Computed values

According to PBEsol on HSE06 geometries, C on P's site next to P on In's site in zinc-blende InP in F-43m (charge 0, spin 1/2, about Cs symmetry) has a net unpaired spin on all carbon atoms combined of 0.05 electrons, a net unpaired spin on all indium atoms combined of 0.23 electrons and a net unpaired spin on all phosphorus atoms combined of 0.72 electrons.
At the DD-PBE0 on HSE06 geometries level, a pair made of a N-for-C substitution and a S-for-C substitution in 4H-carborundum in P6_3mc (4H polytype, charge 0, spin 1/2, on the hexagonal site of C and the quasi-cubic site of C, about Cs symmetry) (remark: probably depends on the cell's size) shows a net unpaired spin on all carbon atoms combined of 0.30 electrons, a net unpaired spin on all nitrogen atoms combined of 0.00 electrons, a net unpaired spin on all sulfur atoms combined of 0.02 electrons and a net unpaired spin on all silicon atoms combined of 0.68 electrons.
According to r2SCAN on HSE06 geometries, a substitutional Nb impurity in cubic carbon in Fd-3m (charge -1, spin 1, about Td symmetry) has a net unpaired spin on all carbon atoms combined of 0.80 electrons and a net unpaired spin on all niobium atoms combined of 1.20 electrons.
At the HSE06 level, a pair made of a C-for-O substitution and a S-for-O substitution in monoclinic hafnium(IV) oxide (charge -1, spin 1/2, on the O site with 4 Hf at a mean 2.20 Å and the O site with 3 Hf at a mean 2.08 Å, about C1 symmetry) (remark: this charge is never the stable one) shows a net unpaired spin on all carbon atoms combined of 0.50 electrons, a net unpaired spin on all hafnium atoms combined of 0.19 electrons, a net unpaired spin on all oxygen atoms combined of 0.10 electrons and a net unpaired spin on all sulfur atoms combined of 0.21 electrons.
At the r2SCAN on HSE06 geometries level, a pair made of a C-for-O substitution and a Ti-for-Ga substitution in β-gallium sesquioxide in C2/m (charge 0, spin 1/2, on the Ga site with 6 O at a mean 2.00 Å and the O site with 3 Ga at a mean 1.87 Å, about Cs symmetry) (remark: this charge is never the stable one) shows a net unpaired spin on all carbon atoms combined of 0.69 electrons, a net unpaired spin on all gallium atoms combined of 0.01 electrons, a net unpaired spin on all oxygen atoms combined of 0.18 electrons and a net unpaired spin on all titanium atoms combined of 0.12 electrons.
According to r2SCAN on HSE06 geometries, a pair made of a C-for-O substitution and a Cl-for-O substitution in monoclinic zirconium(IV) oxide in P2_1/c (charge 0, spin 1/2, on the O site with 4 Zr at a mean 2.21 Å and the O site with 3 Zr at a mean 2.09 Å, about C1 symmetry) (remark: this charge is never the stable one) has a net unpaired spin on all carbon atoms combined of 0.65 electrons, a net unpaired spin on all chlorine atoms combined of 0.09 electrons, a net unpaired spin on all oxygen atoms combined of 0.10 electrons and a net unpaired spin on all zirconium atoms combined of 0.15 electrons.
According to DD-PBE0 on HSE06 geometries, a C-for-O substitution in rutile tin(IV) oxide in P4_2/mnm (charge +3, spin 1/2, about C1 symmetry) (remark: this charge is never the stable one; a lower, rearranged state exists) has a net unpaired spin on all carbon atoms combined of 0.49 electrons, a net unpaired spin on all oxygen atoms combined of 0.38 electrons and a net unpaired spin on all tin atoms combined of 0.13 electrons.